- hexagonal CaZn$_{5}$ (P6/mmm): DFT (PBEsol) phonon resistivity ρ$_{ph}$ perpendicular to c at T = 300 K 13.78 μΩ cm, phonon-limited resistivity along the c axis at 300 K 9.360 μΩ cm, λ 0.419, electronic mean free path ℓ at 300 K 10.73 nm
- spinel CdIn$_{2}$S$_{4}$: DFT (PBE) calculated direct band gap 1.165 eV [experimental value: smallest direct gap 2.62 eV (spinel, 300 K, allowed transition, optical)]